[GGA-PBEsol] otherwise H-covered Si(110), band of the bend of SiH bonded to three Si (6 modes per cell) at the reacting site before the step SiHCl3(g) → SiHCl2* + Cl* (at two bonded surface atoms (bare Si and bare Si)), 1.3 nm² cell (remark: not checked against measurements; rough, from few k-points): IR intensity per cell summed over both in-plane directions = 1600 km/mol